According to LDA, ScAgTe2O8 (space group Cmmm) (remark: doubtful: it includes the strain energy of another functional's geometry) has a ΔHf of -1.65 eV/atom.